Simulation summary

Calculations on intermetallic HfRuZn11 in C2/m, monoclinic with r2SCAN yield a nearest neighbours (Zn–Zn) of 2.50 Å, a nearest neighbours (Ru–Zn) of 2.54 Å and a nearest neighbours (Hf–Zn) of 3.02 Å.

Calculations on the strontium palladium arsenide SrPd2As2 in I4/mmm, tetragonal with r2SCAN yield a nearest neighbours (As–As) of 2.54 Å, a nearest neighbours (Pd–As) of 2.55 Å and a nearest neighbours (Sr–As) of 3.36 Å.

Calculations on the strontium zinc rhenium oxide Sr2ZnReO6 in P21/c, monoclinic with r2SCAN yield a nearest neighbours (Re–O) of 1.87 Å, a nearest neighbours (Zn–O) of 2.06 Å and a nearest neighbours (Sr–O) of 2.54 Å.

With r²SCAN+U, we obtain for BaInCrF6 in P3m1 a nearest neighbours (Cr–F) of 1.91 Å, a nearest neighbours (In–F) of 2.73 Å and a nearest neighbours (Ba–F) of 2.76 Å.

With r2SCAN, we obtain for the titanium chromium indium carbide Ti4Cr2In3C3 in C2/c, monoclinic a nearest neighbours (Cr–C) of 2.07 Å, a nearest neighbours (Ti–C) of 2.10 Å and a nearest neighbours (Cr–In) of 2.96 Å.

Calculations on intermetallic Mg5Rh2 in P63/mmc, hexagonal with r2SCAN yield a nearest neighbours (Mg–Rh) of 2.58 Å.

Calculations on the cesium sodium thallium iodide Cs2NaTlI4 in P2/m, monoclinic with r²SCAN+rVV10 yield a nearest neighbours (Na–I) of 3.32 Å, a nearest neighbours (Tl–I) of 3.48 Å and a nearest neighbours (Cs–I) of 3.72 Å.

Calculations on the sodium neptunium fluoride NaNp2F7 in C2/m, monoclinic with r2SCAN yield a nearest neighbours (Np–F) of 2.24 Å and a nearest neighbours (Na–F) of 2.49 Å.

Calculations on intermetallic HfCoRhCu in Pmmm, orthorhombic with r2SCAN yield a nearest neighbours (Hf–Co) of 2.67 Å and a nearest neighbours (Rh–Cu) of 2.67 Å.

With r²SCAN+rVV10, we obtain for C3H5CuN4S in P21/c a nearest neighbours (C–H) of 1.09 Å, a nearest neighbours (N–N) of 1.32 Å, a nearest neighbours (C–N) of 1.33 Å, a nearest neighbours (C–S) of 1.74 Å and a nearest neighbours (Cu–N) of 1.95 Å.

Calculations on Y3Mg2RuIr2Zn in Amm2, orthorhombic with r2SCAN yield a nearest neighbours (Ru–Zn) of 2.58 Å, a nearest neighbours (Mg–Ru) of 2.69 Å, a nearest neighbours (Mg–Ir) of 2.76 Å, a nearest neighbours (Y–Ru) of 2.86 Å and a nearest neighbours (Y–Ir) of 2.93 Å.

Calculations on the potassium plutonium chloride KPu3Cl8 in Pm-3m, cubic with r²SCAN+rVV10 yield a nearest neighbours (Pu–Cl) of 2.95 Å and a nearest neighbours (K–Cl) of 3.05 Å.

With r²SCAN+rVV10, we obtain for the barium palladium antimonide Ba3Pd4Sb4 in Pmmm, orthorhombic a nearest neighbours (Pd–Sb) of 2.61 Å, a nearest neighbours (Ba–Pd) of 3.51 Å and a nearest neighbours (Ba–Sb) of 3.52 Å.

Calculations on C12H6N2O2S2 in P21/c, monoclinic with r²SCAN+rVV10 yield a nearest neighbours (H–N) of 1.03 Å, a nearest neighbours (C–H) of 1.08 Å, a nearest neighbours (C–O) of 1.23 Å, a nearest neighbours (C–C) of 1.37 Å, a nearest neighbours (C–N) of 1.37 Å and a nearest neighbours (C–S) of 1.71 Å.

With r2SCAN, we obtain for intermetallic Ti3Mo2Ga in Cmmm, orthorhombic a nearest neighbours (Ti–Mo) of 2.68 Å and a nearest neighbours (Ti–Ga) of 2.69 Å.

Calculations on HfTiRh2 in Cmcm with r2SCAN yield a nearest neighbours (Ti–Rh) of 2.65 Å and a nearest neighbours (Hf–Rh) of 2.74 Å.

With r²SCAN+rVV10, we obtain for intermetallic Ba2AgAuBi2 in P-6m2, hexagonal a nearest neighbours (Ag–Bi) of 2.84 Å, a nearest neighbours (Au–Bi) of 2.84 Å and a nearest neighbours (Ba–Bi) of 3.66 Å.

Calculations on the cesium lithium fluoride Cs3LiF4 in C2/m, monoclinic with r2SCAN yield a nearest neighbours (Li–F) of 1.87 Å and a nearest neighbours (Cs–F) of 2.89 Å.

Calculations on intermetallic Sc4TiAl in Cmmm, orthorhombic with r2SCAN yield a nearest neighbours (Sc–Al) of 3.02 Å and a nearest neighbours (Sc–Ti) of 3.02 Å.

Calculations on intermetallic Zr3In7 in C2/m, monoclinic with r2SCAN yield a nearest neighbours (In–In) of 3.01 Å and a nearest neighbours (Zr–In) of 3.05 Å.

Calculations on the rubidium scandium fluoride Rb2ScF5 in C2/m, monoclinic with r2SCAN yield a nearest neighbours (Sc–F) of 1.97 Å and a nearest neighbours (Rb–F) of 2.79 Å.

With r2SCAN, we obtain for B2 ScCu a nearest neighbours (Sc–Cu) of 2.80 Å.

Calculations on the lanthanum ruthenium rhodium silicide La2RuRh3Si4 in P-4m2, tetragonal with r2SCAN yield a nearest neighbours (Rh–Si) of 2.38 Å, a nearest neighbours (Ru–Si) of 2.38 Å and a nearest neighbours (La–Si) of 3.24 Å.

With r²SCAN+rVV10, we obtain for the cesium cerium gold sulfide CsCeAuS3 in P21/m, monoclinic a nearest neighbours (Au–S) of 2.39 Å, a nearest neighbours (Ce–S) of 2.62 Å and a nearest neighbours (Cs–S) of 3.52 Å.